First-principles data

We ran PBEsol on r²SCAN geometries on Si vacancy diffusion in NbSi2 (niobium disilicide) in P6_222 (self-diffusion) (remark: not checked against measurements; activation energies built on it missed their lab check) and found that its migration barrier (within the (001) plane) is 0.68 eV and its upper bound on the migration barrier (in all three dimensions) is 0.83 eV.

When Mo interstitial migration in Ta2AlC in P6_3/mmc is calculated with RPBE on r²SCAN geometries (remark: not checked against measurements), the migration barrier (within the (001) plane) is 0.97 eV, the upper bound on the migration barrier (in all three dimensions) is 8.06 eV and the solution energy at the highest saddle (against bulk Mo) is 3.64 eV.

We ran optB86b-vdW on r²SCAN geometries on vacancy-mediated migration of Ir in RhSi (rhodium silicide) in Pnma (starting from Ir on Si's site and a vacancy of Si, whose lowest pair has Ir moved to Rh's site, axes b < a < c) (remark: not checked against measurements; activation energies built on it missed their lab check) and found that its migration barrier (along [010]) is 0.82 eV, its upper bound on the migration barrier (in all three dimensions) is 1.69 eV and its top of the highest hop in which the guest moves (above the lowest guest-vacancy pair) is 0.82 eV.

We ran RPBE on r²SCAN geometries on vacancy-mediated migration of Co in NiSi2 (nickel disilicide) in Fm-3m (starting from Co on Si's site and a vacancy of Si, whose lowest pair has Co moved to Ni's site) (remark: not checked against measurements; an upper bound; activation energies built on it missed their lab check) and found that its migration barrier (in all three dimensions) is 1.98 eV and its top of the highest hop in which the guest moves (above the lowest guest-vacancy pair) is 1.23 eV.

We ran PBEsol on r²SCAN geometries on Pt migration by the vacancy mechanism in IrAl in Pm-3m (on Ir's site, paired with a vacancy of Ir) (remark: not checked against measurements; an upper bound; activation energies built on it missed their lab check) and found that its migration barrier (in all three dimensions) is 4.72 eV and its top of the highest hop in which the guest moves (above the lowest guest-vacancy pair) is 3.64 eV.

When vacancy-mediated migration of In in TaB2 (tantalum diboride) in P6/mmm (on Ta's site, paired with a vacancy of Ta) is calculated with PBEsol on r²SCAN geometries (remark: not checked against measurements; activation energies built on it missed their lab check), the migration barrier (within the (001) plane) is 5.93 eV, the upper bound on the migration barrier (in all three dimensions) is 8.40 eV and the top of the highest hop in which the guest moves (above the lowest guest-vacancy pair) is 0.86 eV.

We ran PBEsol on r²SCAN geometries on vacancy-mediated migration of vanadium in OsAl in Pm-3m (starting from V on Os's site and a vacancy of Os, whose lowest pair has V moved to Al's site) (remark: not checked against measurements; an upper bound; activation energies built on it missed their lab check) and found that its migration barrier (in all three dimensions) is 3.01 eV and its top of the highest hop in which the guest moves (above the lowest guest-vacancy pair) is 1.90 eV.

When vacancy-mediated migration of Cr in Os (osmium) in P6_3/mmc (on Os's site, paired with a vacancy of Os) is calculated with PBEsol on r²SCAN geometries (remark: not checked against measurements), the migration barrier (within the (001) plane) is 3.05 eV, the upper bound on the migration barrier (in all three dimensions) is 3.07 eV, the top of the highest hop in which the guest moves (above the lowest guest-vacancy pair) is 2.17 eV and the solute-vacancy binding energy (positive if they attract) is -0.04 eV.

We ran r2SCAN meta-GGA on Na migration by the vacancy mechanism in Ti3SiC2 in P63/mmc (on Si's site, paired with a vacancy of Si) (remark: not checked against measurements; activation energies built on it missed their lab check) and found that its migration barrier (within the (001) plane) is 0.84 eV and its top of the highest hop in which the guest moves (above the lowest guest-vacancy pair) is 0.80 eV.

When vacancy-mediated migration of Be in MoC (molybdenum monocarbide) in P-6m2 (on Mo's site, paired with a vacancy of Mo) is calculated with r2SCAN meta-GGA (remark: not checked against measurements; activation energies built on it missed their lab check), the migration barrier (within the (001) plane) is 2.53 eV, the upper bound on the migration barrier (in all three dimensions) is 3.42 eV and the top of the highest hop in which the guest moves (above the lowest guest-vacancy pair) is 0.35 eV.

We ran RPBE on diffusion of the pair of substitutional W and a vacancy on Al sites in bulk θ-CuAl2 (remark: not checked against measurements) and found that its migration barrier is 1.06 eV.

When Rh migration by the vacancy mechanism in Ti5Si3 in P63/mcm (on Ti's site, paired with a vacancy of Ti) is calculated with r2SCAN meta-GGA (remark: not checked against measurements; activation energies built on it missed their lab check), the migration barrier (along [001]) is 2.82 eV, the upper bound on the migration barrier (in all three dimensions) is 3.48 eV and the top of the highest hop in which the guest moves (above the lowest guest-vacancy pair) is 2.82 eV.

We ran r2SCAN meta-GGA on Nb migration by the vacancy mechanism in RuSi in Pm-3m (on Ru's site, paired with a vacancy of Ru) (remark: not checked against measurements; an upper bound; activation energies built on it missed their lab check) and found that its migration barrier (in all three dimensions) is 3.35 eV and its top of the highest hop in which the guest moves (above the lowest guest-vacancy pair) is 2.29 eV.

We ran r2SCAN meta-GGA on diffusion of the pair of substitutional Cu and a vacancy on Al sites along the coincidence interface of Al3Sc(111) with O-terminated α-quartz SiO2(0001) (matched at 3:4 surface cells, rotated by 30°, SiO2 strained by 1.7% and 1.7%) (remark: this method missed its lab check; an idealized interface; a lower structure may exist) and found that its migration barrier (along [10-1]) is 1.97 eV, its migration barrier (along [-12-1]) is 1.97 eV, its migration barrier in the easiest direction minus the bulk's is 0.82 eV and its migration barrier in the easiest direction minus the bulk's, plus the segregation energy is -1.36 eV.

We ran r2SCAN meta-GGA on diffusion of the pair of substitutional S and a vacancy on Si sites in bulk C54 TiSi2 (remark: this method missed its lab check) and found that its migration barrier is 0.89 eV.

We ran GGA-PBEsol on migration of the Sc(Al)–V(Al) pair in theta-aluminum oxide (path: the lowest for long-range travel along one line, charge -3) (remark: not checked against measurements) and found that its migration barrier is 2.26 eV.

When diffusion of the pair of substitutional Al and a vacancy on Co sites in bulk fluorite CoSi2 is calculated with GGA-PBEsol (remark: not checked against measurements; the defect's lowest form includes an antisite, and might come apart; a path might leave an antisite behind; may depend on the cell's width), the migration barrier is 2.60 eV.

When vacancy-mediated migration of Y in Ir (iridium) in Fm-3m (on Ir's site, paired with a vacancy of Ir) is calculated with r2SCAN meta-GGA (remark: not checked against measurements), the migration barrier (in all three dimensions) is 2.49 eV, the top of the highest hop in which the guest moves (above the lowest guest-vacancy pair) is 0.86 eV and the solute-vacancy binding energy (positive if they attract) is 0.46 eV.

When diffusion of the pair of substitutional S and a vacancy on Ni sites along the (011) twin boundary in MnP-type NiSi is calculated with GGA-PBEsol (remark: not checked against measurements), the migration barrier (along [01-1]) is 2.29 eV.

When Cr migration by the vacancy mechanism in Pd2Si in P-62m (on Pd's site, paired with a vacancy of Pd) is calculated with RPBE on r²SCAN geometries (remark: not checked against measurements; activation energies built on it missed their lab check), the migration barrier (within the (001) plane) is 0.93 eV, the upper bound on the migration barrier (in all three dimensions) is 1.13 eV and the top of the highest hop in which the guest moves (above the lowest guest-vacancy pair) is 0.87 eV.

When Nb migration by the vacancy mechanism in ScAl in Pm-3m (on Al's site, paired with a vacancy of Al) is calculated with RPBE on r²SCAN geometries (remark: not checked against measurements; the whole cell distorts, so it may depend on the cell's size; an upper bound; activation energies built on it missed their lab check), the migration barrier (in all three dimensions) is 2.58 eV and the top of the highest hop in which the guest moves (above the lowest guest-vacancy pair) is 2.10 eV.

We ran PBEsol on r²SCAN geometries on vacancy-mediated migration of Nb in PtAl2 (platinum dialuminide) in Fm-3m (on Al's site, paired with a vacancy of Al) (remark: not checked against measurements; activation energies built on it missed their lab check) and found that its migration barrier (in all three dimensions) is 1.19 eV and its top of the highest hop in which the guest moves (above the lowest guest-vacancy pair) is 1.19 eV.

We ran r2SCAN meta-GGA on Zr interstitial migration in Ta5N6 in P6_3/mcm (remark: not checked against measurements; the ideal crystal is unstable in this method; a lower path may be missing; may be a little too low, as the path may rely on the cell's periodic images) and found that its migration barrier (along [001]) is 6.67 eV, its upper bound on the migration barrier (in all three dimensions) is 7.18 eV, its solution energy at the highest saddle (against bulk Zr) is 6.55 eV and its migration barrier as a true interstitial, never resting on a host atom's site is 15.23 eV.

When migration of the Pd(Ti)–V(Ti) pair in Ti2CN in I4_1/amd (an ordered alloy) is calculated with PBEsol on r²SCAN geometries (remark: not checked against measurements; activation energies built on it missed their lab check), the migration barrier (in all three dimensions) is 3.82 eV and the top of the highest hop in which the guest moves (above the lowest guest-vacancy pair) is 1.71 eV.

When diffusion of the Al self-interstitial along the coincidence interface of NiAl(110) with Ta-terminated WC-type TaN(0001) (matched at 13:20 surface cells, rotated by 16.1°, TaN strained by 1.5% and -0.6%) is calculated with GGA-PBEsol (remark: the same calculation in r2SCAN missed its lab check; an idealized interface; a path might leave an antisite behind), the migration barrier (along [001]) is 1.69 eV and the migration barrier (along [1-10]) is 1.69 eV.

When V migration by the vacancy mechanism in Zr in P63/mmc (on Zr's site, paired with a vacancy of Zr) is calculated with r2SCAN meta-GGA (remark: not checked against measurements), the migration barrier (within the (001) plane) is 0.68 eV, the upper bound on the migration barrier (in all three dimensions) is 0.73 eV, the top of the highest hop in which the guest moves (above the lowest guest-vacancy pair) is 0.68 eV and the solute-vacancy binding energy (positive if they attract) is 0.09 eV.

When diffusion of the interstitial H in bulk RuAl is calculated with RPBE (remark: the same calculation in r2SCAN missed its lab check), the migration barrier is 0.19 eV.

When vacancy-mediated migration of Os in W (tungsten) in Im-3m (on W's site, paired with a vacancy of W) is calculated with r2SCAN meta-GGA (remark: not checked against measurements), the migration barrier (in all three dimensions) is 1.77 eV, the top of the highest hop in which the guest moves (above the lowest guest-vacancy pair) is 1.66 eV and the solute-vacancy binding energy (positive if they attract) is 0.52 eV.

When interstitial W in W5Si3 (pentatungsten trisilicide) in I4/mcm is calculated with RPBE (remark: the same calculation in r2SCAN missed its lab check on diffusion in compounds; its lowest form is W on Si's site plus Si interstitial; a lower path may exist; the path runs obliquely to this direction), the migration barrier (in the basal plane) is 1.96 eV, the activation energy of diffusion, formation plus migration (in the basal plane, stoichiometric crystal at 300 °C) is 6.67 eV, the migration barrier counted from the lowest metastable state on its path (in the basal plane) is 1.71 eV and the saddle-point energy relative to the unreconstructed defect (in the basal plane) is 1.19 eV.

We ran RPBE on r²SCAN geometries on vacancy-mediated migration of Co in Mo3Si (trimolybdenum silicide) in Pm-3n (on Mo's site, paired with a vacancy of Mo) (remark: not checked against measurements; an upper bound; activation energies built on it missed their lab check) and found that its migration barrier (in all three dimensions) is 1.94 eV and its top of the highest hop in which the guest moves (above the lowest guest-vacancy pair) is 1.16 eV.

When Cr migration by the vacancy mechanism in W2C in P-31m (on W's site, paired with a vacancy of W) is calculated with PBEsol on r²SCAN geometries (remark: not checked against measurements; activation energies built on it missed their lab check), the migration barrier (along [001]) is 2.51 eV, the upper bound on the migration barrier (in all three dimensions) is 2.61 eV and the top of the highest hop in which the guest moves (above the lowest guest-vacancy pair) is 2.22 eV.

When Ga interstitial migration in hexagonal germania (path: the lowest for long-range travel along one line, charge +3) is calculated with GGA-PBEsol (remark: not checked against measurements), the migration barrier is 0.35 eV.